Calculations on Cr2O6Pd [Pnnm, no. 58] with r2SCAN+U yield a VB1–VB2 splitting in the spin channel of the VBM of 0.31 eV. With r2SCAN, we obtain for Na3ScTi2Se6 [C2/m] a VB1–VB2 splitting in the spin channel of the VBM of 0.00 eV. With r2SCAN+U, we obtain for CaFeLaO6Sb [P1, no. 1] a VB1–VB2 splitting in the spin channel of the VBM of 0.01 eV. With r2SCAN, we obtain for Eu2O7SrTi2 [I4/mmm, no. 139] a VB1–VB2 splitting in the spin channel of the VBM of 0.00 eV. With r2SCAN+rVV10, we obtain for Tl2MnSnTe4 [I-42m] a VB1–VB2 splitting in the spin channel of the VBM of 0.40 eV. With r2SCAN, we obtain for CsO8PuS2 [P-1, no. 2] a VB1–VB2 splitting in the spin channel of the VBM of 0.15 eV and an absolute VBM↑–VBM↓ separation of 2.62 eV. Calculations on F6LiMnV [P42nm, no. 102] with r2SCAN+U yield a VB1–VB2 splitting in the spin channel of the VBM of 0.00 eV. With r2SCAN+U+rVV10, we obtain for Cl6MnRb2Sn [Fm-3m, no. 225] a VB1–VB2 splitting in the spin channel of the VBM of 0.40 eV. With r2SCAN, we obtain for AlO6RuSr2 [Fm-3m, no. 225] a VB1–VB2 splitting in the spin channel of the VBM of 0.38 eV. With r2SCAN+U, we obtain for Al2La3O9V [C2/m, no. 12] a VB1–VB2 splitting in the spin channel of the VBM of 0.00 eV. Calculations on Cr2SSe3 [P3m1, no. 156] with r2SCAN+rVV10 yield a VB1–VB2 splitting in the spin channel of the VBM of 0.00 eV. Calculations on NaVO(PO4) [Pnma] with r2SCAN+U yield a VB1–VB2 splitting in the spin channel of the VBM of 0.00 eV.